{"compound": "isolated Bi adatom at the A step of stepped Re(0001) (square microfacet)", "method": "transition-state theory on r2SCAN+rVV10", "remark": "this method missed its lab check on barriers", "rate per path of descending the step by a hop (25 °C) [s⁻¹]": 1.3e+07, "rate per path of descending the step by a hop (100 °C) [s⁻¹]": 1.3e+08, "rate per path of descending the step by a hop (250 °C) [s⁻¹]": 1.8e+09, "rate per path of descending the step by a hop (400 °C) [s⁻¹]": 7.9e+09}
{"compound": "Cr adatom at a close-packed Pt(100) step", "method": "transition-state theory on RPBE with r2SCAN+rVV10's prefactor", "remark": "the same calculation in r2SCAN+rVV10 missed its lab check on barriers", "rate per path of descending the step by a hop (25 °C) [s⁻¹]": 0.00062, "rate per path of descending the step by a hop (100 °C) [s⁻¹]": 0.95, "rate per path of descending the step by a hop (250 °C) [s⁻¹]": 4100, "rate per path of descending the step by a hop (400 °C) [s⁻¹]": 420000}
{"compound": "isolated In adatom at the A step of stepped Au(111) (square microfacet)", "method": "transition-state theory on r2SCAN+rVV10", "remark": "this method missed its lab check on barriers", "rate per path of descending the step by a hop (25 °C) [s⁻¹]": 8.3e+09, "rate per path of descending the step by a hop (100 °C) [s⁻¹]": 2.1e+10}
{"compound": "a single Pt adatom at an A step (with a square microfacet) of Ir(111)", "method": "transition-state theory on RPBE with r2SCAN+rVV10's prefactor", "remark": "the same calculation in r2SCAN+rVV10 missed its lab check on barriers", "rate per path of descending the step by a hop (25 °C) [s⁻¹]": 2.2e+07, "rate per path of descending the step by a hop (100 °C) [s⁻¹]": 2.1e+08, "rate per path of descending the step by a hop (250 °C) [s⁻¹]": 2.7e+09, "rate per path of descending the step by a hop (400 °C) [s⁻¹]": 1.1e+10}
{"compound": "isolated Sn adatom at the B-type step (triangular microfacet) on Ru(0001)", "method": "transition-state theory on PBEsol", "remark": "the same calculation in r2SCAN+rVV10 missed its lab check on barriers", "rate per path of descending the step by a hop (25 °C) [s⁻¹]": 230, "rate per path of descending the step by a hop (100 °C) [s⁻¹]": 20000, "rate per path of descending the step by a hop (250 °C) [s⁻¹]": 3.2e+06, "rate per path of descending the step by a hop (400 °C) [s⁻¹]": 5.2e+07}
{"compound": "Ni adatom at a close-packed W(110) step", "method": "transition-state theory on RPBE with r2SCAN+rVV10's prefactor", "remark": "the same calculation in r2SCAN+rVV10 missed its lab check on barriers", "rate per path of descending the step by a hop (25 °C) [s⁻¹]": 2.1, "rate per path of descending the step by a hop (100 °C) [s⁻¹]": 520, "rate per path of descending the step by a hop (250 °C) [s⁻¹]": 270000, "rate per path of descending the step by a hop (400 °C) [s⁻¹]": 8.8e+06}
{"compound": "isolated Mn adatom at the B-type step (triangular microfacet) on Ag(111)", "method": "transition-state theory on r2SCAN+rVV10", "remark": "this method missed its lab check on barriers", "rate per path of descending the step by a hop (25 °C) [s⁻¹]": 240000, "rate per path of descending the step by a hop (100 °C) [s⁻¹]": 5.8e+06, "rate per path of descending the step by a hop (250 °C) [s⁻¹]": 2.2e+08, "rate per path of descending the step by a hop (400 °C) [s⁻¹]": 1.7e+09}